Computed values

Calculations on Cd_Ta in monoclinic LaTaO4 (space group P21/c, monoclinic) (1 in 4) with PBEsol yield a net spin magnetic moment per cell of 1 Bohr magnetons and a maximum local spin moment of 0.381 Bohr magnetons. With r2SCAN+D3(BJ), we obtain for V_H^{0} in YC3O6H3 (space group R3m, rhombohedral) (26-atom cell) a net spin magnetic moment per cell of 1 Bohr magnetons and a maximum local spin moment of 0.235 Bohr magnetons. With LDA, we obtain for Sn_Ta in Zn3Ta2O8 (space group C2/c, monoclinic) (1 in 4) a net spin magnetic moment per cell of 0.986 Bohr magnetons and a maximum local spin moment of 0.261 Bohr magnetons. Calculations on Cl_O (5-fold site) in Na2AuCoO4 (space group Amm2, orthorhombic) (1 in 16) with optPBE-vdW (remark: not the ground state) yield a net spin magnetic moment per cell of 7 Bohr magnetons and a maximum local spin moment of 1.504 Bohr magnetons.